Simulation summary

Mn3Ir2Al3 (space group P-6m2, no. 187) was studied in DFT-PBE, where its magnetic moment per atom equals 1.23 μ_B/atom.

Within DFT (LDA), CoF (space group Fm-3m, no. 225) (P = 10 GPa) is found to have a volume per atom of 9.8 Å3/atom.